Calculations on an H atom (neighbours Zn at 1.73 Å (which has 4 O), In at 1.84 Å (5 O); nearest O at 2.42 and 2.50 Å) at an O vacancy with one H 2.3 Å away (charge 0; as H on metal; the missing O was bonded to 2 In and 1 Ga; the metals nearest to the vacant site are Ga at 1.6 Å, In at 1.9 Å, In at 3.3 Å, In at 3.4 Å and Ga at 3.6 Å) in amorphous phase of In-Ga-Zn-O with 2:3:1 cation stoichiometry with LAK on r2SCAN geometries (remark: not checked against measurements; a learned potential made the glass; this form is never the stable one in HSE06) yield an isotropic hyperfine coupling a_iso(¹H) of 38.2 MHz, a principal ¹H hyperfine coupling constant of least magnitude of 35.4 MHz, a ¹H HFCC (intermediate-magnitude principal component) of 36.4 MHz and a ¹H A-tensor principal value (largest by absolute value) of 43.0 MHz.
Calculations on HfS2 (P-3m1) with P on 2.08% of the S sites (6.2×10²⁰ cm⁻³) (bulk layered crystal, periodic array of neutral dopants, at the undoped r2SCAN+rVV10 lattice, no spin-orbit coupling) with HSE06 on r2SCAN+rVV10 geometries (remark: not checked against measurements; the valence band edge is ill-defined) yield a doping-induced shift of the lowest level of the split valence band edge (minority spin) of -0.254 eV, a spectral weight of the lowest minority-spin level formed by the splitting of the top of the valence band of 18 %, a doping-induced shift of the second-lowest level of the split valence band edge (minority spin) of -0.038 eV, a minority-spin spectral weight carried by the second-lowest level arising from the splitting of the valence band maximum (VBM) of 61 %, a change in energy on doping of the third-lowest level of the split valence band edge, minority spin of 0.986 eV and a weight in the minority-spin spectral function of the third-lowest split valence-band-edge level of 19 %.
With BEEF-vdW + harmonic transition-state theory on rescaled rev-vdW-DF2 geometries and vibrations, we obtain for outward diffusion of O at the stepped Ir(211) surface (the most weakly bound atom of an adsorbed layer of 15.1 O atoms/nm² (11 per cell), with the others left on the surface, from its most stable site up to 2.15 Å deep to that on the surface) (remark: not checked against measurements) a log₁₀(k/s⁻¹) at 200 °C of -11.3, a log₁₀(k/s⁻¹) at 300 °C of -7.0 and a log₁₀(k/s⁻¹) at 400 °C of -4.0.
With r2SCAN+rVV10 on rev-vdW-DF2 geometries, we obtain for an ordered monolayer of the alcohol C18H38O (R-OH → RO* + H*, R = octadecyl, H* on a surface anion) on clean wz-ZnO(101̄0) surface (3-molecule cell, 4.47 molecules/nm²) (remark: not checked against measurements; protons moved, so the layer isn't quite the equation's product) a monolayer formation energy per molecule from the uncoated substrate and the vapor (negative values favorable) of -3.00 eV.
Calculations on Oᵢ in B1 magnesia (spin-polarized, total moment 0 μB at charge state 0 and 1 μB at charge state -1) with r2SCAN meta-GGA (remark: one charge is never the lowest (negative U); such energies were too low in their lab check) yield an E_opt (vertical), electron photoionization to the conduction band from charge -1 of 4.15 eV and a vertical transition energy for radiative hole capture, initial charge state -1 of 1.54 eV.
Calculations on an In atom (bonded to 5 O; 3.12 Å from the defect) at interstitial H (charge -1; as a hydroxyl; nearest metals Zn at 2.5 Å, Zn at 2.5 Å, In at 2.7 Å, In at 2.9 Å and Zn at 3.0 Å) in amorphous In-Zn-O with In:Zn = 1:2 with r2SCAN meta-GGA (remark: such values missed their lab check, which had only other elements; a learned potential made the glass; it may ionize in a larger cell; metals trap two of the electrons, and in HSE06 such forms are almost never as stable as charge +1; includes a lasting rearrangement of the glass) yield a ¹¹⁵In quadrupolar coupling constant C_Q of -115 MHz and an electric field gradient asymmetry parameter of 0.59.
Calculations on Mo(C₆H₆)₂ + 1,3-CHD thermal ALD of Mo on an Mo(110) substrate (doses: 10 Pa for 2 s then 100 Pa for 10 s, with 5 s purges, chd: 1,3-cyclohexadiene) with a mean-field microkinetic model on optB88-vdW//rev-vdW-DF2 (worse than guessing on published processes) (remark: this model missed its lab check; the model has no sink for the precursor's carbon, so any that stays limits growth; no growth of Mo, with solid C favoured; that may be false, as this functional puts deposition too far uphill; the precursor alone deposits more if its residues can form a compound) yield a net Mo deposition per ALD cycle at 300 °C of 0.00 atoms/nm².
Calculations on an O atom (bonded to 1 Ga and 2 Zn; 2.37 Å from the defect) at an O vacancy holding one H (charge +1; as H on metal; the missing O was bonded to 2 Ga and 2 Zn; nearest metals Ga at 1.7 Å, Ga at 2.2 Å, Zn at 2.5 Å, Zn at 2.5 Å and Zn at 2.9 Å) in amorphous Ga-Zn-O with Ga:Zn = 2:1 with r2SCAN meta-GGA (remark: not checked against measurements; a learned potential made the glass; without the cell's charged background, about 0.2 eV higher per unit of positive charge; with the core hole its sign may differ) yield an O 1s XPS binding energy shift (initial-state approximation) referenced to the mean of all O sites in the defect-free film of -0.11 eV and a ΔEB(O 1s, initial state) with respect to the same site in the defect-free cell of 0.52 eV.
Calculations on one impact of a neutral 5 eV H atom on restructured amorphous Si₃N₄ with fluorine and NH (0° incidence, line of flight 1.77 Å from H located 0.7 Å above the top and 1.30 Å from N located at the top, surface temperature 0 K) with r2SCAN molecular dynamics (remark: one trajectory, not a mean; a learned potential made the glass) yield a largest kinetic energy acquired by a recoiling N atom of the target of 0.09 eV, a largest kinetic energy acquired by a recoiling F atom of the target of 0.04 eV and a largest kinetic energy acquired by a recoiling H atom of the target of 0.07 eV.
Calculations on an O atom (bonded to C, and to 2 Hf of the surface) of intact adsorbed hexafluoroacetylacetone (enol) on clean m-HfO₂(001) (surface coverage 0.95 nm⁻²) with HSE06 ΔSCF on r2SCAN+rVV10 geometries (remark: not checked against measurements; the surface is metastable, as it has a lower form; at best metastable, as a reacted form is lower; a bond of the surface opens) yield an O 1s binding energy shift with respect to O bonded to C in Hhfac vapor of -0.98 eV.
With HSE06 hybrid DFT, we obtain for Zr_Al in 2H-aluminum nitride (charge -1, spin 1, about C3v symmetry, nucleus: Al with 4 N at 1.83 to 1.90 Å, 3.2 Å from the atom with the most spin, mean of 6 alike) (remark: the isotropic part lacks core polarization) an aluminum-27 A-tensor principal value closest to zero of 8.78 MHz, an aluminum-27 A-tensor principal value ranked second by magnitude of 9.98 MHz and a largest-magnitude principal component of A(²⁷Al) of 11.2 MHz.
Calculations on a Ga atom (bonded to 5 O; 3.29 Å from the defect) at an O vacancy (charge 0; the missing O was bonded to 3 Ga; nearest metals Ga at 1.4 Å, Ga at 1.8 Å, Ga at 2.2 Å, Ga at 2.8 Å and Ga at 3.0 Å) in amorphous Ga₂O₃ with LAK on r2SCAN geometries (remark: such values missed their lab check; a learned potential made the glass; the sign means little, as η is near 1) yield a NQCC C_Q for Ga-71 of -10.4 MHz.